First-principles data

Compound & System & Functional & Remark & Energy above the polar Pca2_1 film [meV per formula unit] \\
\hline
non-polar orthorhombic (Pbcn) HfO2 & clamped to the polar phase's (001) plane at 0% biaxial strain, in its own lowest orientation & r2SCAN+rVV10 & not checked against measurements & 83.0 \\
antipolar orthorhombic (Pbca) Hf0.5Zr0.5O2 with Gd on 6.25% of the cation sites and compensating vacancies on 1.56% of the O sites & clamped to the polar phase's (111) plane at 0% biaxial strain, in its own lowest orientation, one quasi-random Hf15Zr15Gd2O63 cell & LDA & not checked against measurements & -11.6 \\
t-phase ZrO₂ (P42/nmc) with 3.12% Ba (cation-site basis) and 1.56% compensating O vacancies (O-site basis) & in-plane lattice fixed to the polar phase's (001) plane at -1% biaxial strain, most stable orientation of this phase, one Zr₃₁BaO₆₃ special quasirandom structure & LDA & the same calculation in r2SCAN+rVV10 missed its lab check & 16.1 \\
tetragonal (P42/nmc) ZrO2 with Ge on 6.25% of the cation sites & clamped to the polar phase's (111) plane at +1% biaxial strain, in its own lowest orientation, one quasi-random Zr30Ge2O64 cell & HSE06 on r2SCAN+rVV10 geometries & the same calculation in r2SCAN+rVV10 missed its lab check & -10.6 \\